Calculated properties

r2SCAN+rVV10 on rescaled PBEsol geometries predicts that the step along [001] on the (110) surface of Rh [Fm-3m] (unreconstructed, one layer high) (remark: this method missed its lab check; run without spin, though a magnetic state lies lower; not converged with the slab's thickness or the k-mesh) has a step formation energy per length (extrapolated to an isolated step from terraces 4.0 to 14.7 Å wide) of 76.2 meV/Å.